According to r2SCAN+U, CrP₂O₆ (space group C2) (remark: the magnetic order is undecided) has a net moment of 0.44 μB/atom.